DFT results

- normal In-O bond in the near-interface region of Al2O3 on cation-terminated In0.5Ga0.5As(001), 0.5 Å into the amorphous Al2O3 from interface 1, the upper cation-terminated (001) face of In0.5Ga0.5As against Al2O3, total charge 0, reaction: among the atoms of In-O + HF, a step that breaks In-O and F-H and forms O-H: HISS (remark: one path at one site in one model; not checked against measurements) ΔE = E_final − E_initial -1.18 eV